Simulation summary

Mg<sub>3</sub>Y<sub>3</sub>Cu<sub>2</sub>Ga (space group P-62m) | r2SCAN+D3(BJ)-ATM | volume per atom: 21.6 Å³/atom